Calculated properties

Ag4 Se1 Te1 in P2₁ was studied in DFT (LDA) (remark: doubtful: it includes the strain energy of another functional's geometry), where its mixing enthalpy with respect to P212121 Ag₂Te and P212121 Ag₂Se equals 5.205 meV atom⁻¹.